LDA on r²SCAN+rVV10 geometries gives a free-standing (111) film of 4 cation layers cut from rhombohedral (R3) HfO2 (indexed on a 5.1 × 5.1 × 5.1 Å cell, bare, faces named by its polarization as cut) (remark: not checked against measurements; the film left that phase as it relaxed, and what it became depends on the search) a slab energy in excess of the bulk crystal divided by the total area of both surfaces of 1.211 J m⁻², an E_rel (reference: bulk monoclinic P21/c) of 599.1 meV per cation and a vacuum level step across the film (positive-polarization side minus negative-polarization side) of -1.63 eV.